Crystal; Space group; Case; Theory; Remark; ε_s
2H-CuYO2; -; under uniaxial strain of +0.8% in the [0001] direction; r²SCAN+D3(BJ)-ATM; -; 10
Nb2LiNaO4; P-3m1, #164; superlattice with 1/1 periodicity; PBEsol; -; 13
wolframite-type VInO4; P2/c, #13; under biaxial strain of +1.5% in the (001) plane; PBEsol; -; 32
InAlN2; P-4m2, #115; under uniaxial strain of +3% in the [100] direction; SOGGA11; doubtful; 11